formula  space group  case  method  remark  result
Cu4LiAl  C2/m  +1% uniaxial strain along [001]  PET-OMat-S (machine-learned potential)  -  E(ε) − E(0) 0.312 meV atom⁻¹; uniaxial stress (+ tensile, − compressive) 0.772 GPa
Fe7Cr6  R-3m  -  DFT-PBEsol  doubtful  electronic DOS in a window of about ±0.4 eV centered on the Fermi energy 1.360 states/eV per atom; spin polarisation near the Fermi level 0.81 %; largest on-site spin moment 0.759 μB
K5AuAs2  R-3m  -  DFT-HSE06  -  ΔH_f -0.48 eV/atom
NiRuAl3  Cmcm  -  DFT-r2SCAN  -  ΔH_f -0.59 eV/atom